DFT results

Pd2AuAg2In2 (C2/m), neutral B interstitial, 28-atom cell, from the pure elements
functional: HSE06
remark: doubtful: it includes the strain energy of another functional's geometry
formation energy: 1.5 eV

orthorhombic red lead (Pbam), Ta_Pb defect (site 1 of 2), 1 out of 12
functional: HSE06
remark: doubtful: the run may have ended in a false, metastable or unconverged electronic or spin state
theoretical widest gap near the Fermi level: 0.509 eV
theoretical gap between filled and empty levels: 0.000 eV
net spin moment of the cell: 0.000 μB
largest spin moment on one atom: 0.000 μB
observed: undoped Pb3O4 (P42/mbc): band gap = 2.1 eV (diffuse reflectance spectroscopy)

VRuAg2 (P4/nmm), (100) surface, 8.8 Å film
functional: r2SCAN
density of states within about 0.2 eV of the Fermi level: 0.461 states/eV per atom

hexagonal Fe3Al2Si (P63/mmc), neutral V_Al defect, vs. pure elements, 36 atoms/cell
functional: HSE06
remark: doubtful: it includes the strain energy of another functional's geometry
formation energy: 3.0 eV

monoclinic Pd3AsSe (C2/m), (100) slab, 15.3 Å thick film
functional: HSE06
theoretical band gap: 0.0 eV

tetragonal AcZnAsO (P4/nmm), (101) slab, 3.8 Å thick film
functional: PBEsol
electron affinity: 2.3 eV

iron(II) fluoride, film with its surfaces parallel to the (001) planes, about 10 Å thick, with chlorine in place of the outermost fluorine
functional: HSE12s
net magnetic moment: 1.3 μB per atom

trigonal Ni6PtGe4 (P3m1), In_Ge defect (site 1 of 4), 1 out of 12
functional: r2SCAN
lattice constant a: 3.916 Å
lattice constant c: 11.03 Å
mean distance from the doped site to its 7 nearest neighbours: 2.700 Å
change in volume per atom: 1.566 %

triclinic TiAl7O12 (P1)
functional: PBEsol
largest spin moment on one atom: 0.850 μB
energy of mixing from Al2O3 and Ti2O3 in the Pbcn structure: 39.02 meV/atom

orthorhombic Hg4ZnSe2Te3 (Imm2)
functional: PET-MAD-S 1.6 (machine-learned potential)
shear modulus (Hill average): 13.91 GPa
Young's modulus (Hill average): 37.70 GPa
Poisson's ratio (Hill average): 0.356
longitudinal speed of sound in a polycrystal: 2.896 km/s
transverse speed of sound in a polycrystal: 1.371 km/s
elastic Debye temperature: 145.2 K

trigonal UV2O6 (P-31m)
functional: PBEsol
volume: 11 Å³ per atom

trigonal Sn3Ge2Si7 (P3m1), Pb_Sn defect (site 3 of 3), 1 out of 9
functional: LDA
theoretical gap between filled and empty levels: 0.068 eV

trigonal WMoS2Se2 (P3m1), Sb_Se defect (next to 3 W), doped with 25% antimony
functional: r2SCAN+D3(BJ)
theoretical gap between filled and empty levels: 0.000 eV

WMo3Se8 (P-6m2), Sb substituting for W, 1 in 4
functional: r2SCAN+D3(BJ)
substitution energy: 4.9 eV

TaNbRu5Co (P4/mmm)
functional: HISS
density of states within about 0.4 eV of the Fermi level: 0.797 states/eV per atom

tetragonal Hf3Au4 (I4/mmm)
functional: PBEsol
theoretical band gap: 0.0 eV